Simulation summary

Compound & Symmetry & Theory & Bulk modulus [GPa] \\
\hline
Y3InO & P63/mmc & DFT-HSE06 & 73 \\
HfTi$_{2}$Sb & Cmcm, No. 63 & PET-MAD-S 1.6 (machine-learned potential) & 107 \\
Ti2HgCl4 & C2/m & rVV10 & 21 \\
HgGa$_{2}$S$_{2}$Se$_{2}$ & C2, No. 5 & vdW-DF3-opt2 & 40 \\
SrCd$_{6}$Zn$_{3}$Ag & P$\bar{6}$m2, No. 187 & PET-OMat-S (machine-learned potential) & 48 \\
HgGa$_{2}$Se$_{2}$ & C2/m, No. 12 & DFT-PBEsol & 21 \\
Al$_{2}$PBi & I$\bar{4}$2d, No. 122 & DFT-HSE06 & 65 \\
RbBrF & I4/mmm, No. 139 & DFT-r2SCAN & 23 \\
Pt$_{2}$AuCu$_{3}$Pd$_{2}$ & Fmmm, No. 69 & EAM (force field) & 186 \\
Rb$_{2}$AsOF$_{5}$ & I4mm, No. 107 & SevenNet-l3i5 (machine-learned potential) & 14 \\
Ba$_{2}$AgO$_{4}$ & I4/mmm, No. 139 & SevenNet-l3i5 (machine-learned potential) & 76 \\
Ti$_{7}$Sn$_{4}$ & R$\bar{3}$m, No. 166 & DFT-PBEsol & 116 \\